crystal & space group & theory & result \\
\hline
Zr3Ag2 & I4/mmm & r²SCAN & average net Bader charge per Zr atom 0.85 e; average net Bader charge per Ag atom -1.14 e \\
Mg2In3Sn & Fmmm & r²SCAN & intensity reflection coefficient at 450 nm 78 %; intensity reflection coefficient at 550 nm 86 %; intensity reflection coefficient at 633 nm 87 %; intensity reflection coefficient at 650 nm 87 % \\
ScNi3Ga2 & P6/mmm & r²SCAN & average net Bader charge per Sc atom 1.64 e; average net Bader charge per Ni atom -0.52 e; average net Bader charge per Ga atom -0.03 e \\
KNa2P3O6N3H3·2H2O & P-1 & r2SCAN + SOC & valence-band spin-splitting energy 0.00 meV; k-linear spin-splitting coefficient of the valence band 0.00 eV Å; spin-splitting energy ΔE (CB) 0.00 meV; spin-splitting coefficient αCB 0.00 eV Å \\
NiFe(PO4)2 & R3 & HSE06 & max. abs. magnetic moment per Fe atom (within atomic spheres) 4.04 μB; max. abs. magnetic moment per Ni atom (within atomic spheres) 1.77 μB; max. abs. magnetic moment per O atom (within atomic spheres) 0.36 μB \\
Y5RhPd4 & P4/mmm & r²SCAN & E_f -0.89 eV atom⁻¹ \\
Pd2PtCu4 & Immm & r²SCAN & minimum platinum–copper bond distance d_min 2.56 Å; minimum palladium–copper bond distance d_min 2.59 Å \\
Na2PuO3 & C2/c & r2SCAN+U & computed band-gap energy 1.76 eV \\
YTiCo2 & P4/mmm & r²SCAN & fractional change in magnetic moment per fractional change in volume 1.63; K 105 GPa \\
Fe3Co & P4/mmm & r²SCAN & cell volume per atom 11.5 Å³/atom \\
K2SbCl5 & P21/c & r2SCAN+rVV10 shifted to the HSE06 gap & direct absorption edge (α = 1 μm⁻¹) 4.34 eV; computed onset energy in excess of the band gap Eg 0.11 eV; direct absorption edge (α = 10 μm⁻¹) 4.51 eV; 589 nm absorption coefficient due to k-conserving transitions 0.00 per μm; photovoltaic efficiency limit of a 0.5 μm film from direct optical transitions 0.0 % \\
Ca2WN3 & P-1 & HSE06 & computed direct gap Eg^dir 1.86 eV; computed energy gap including spin-orbit interaction 1.76 eV; computed smallest direct gap including spin–orbit coupling (SOC) 1.86 eV \\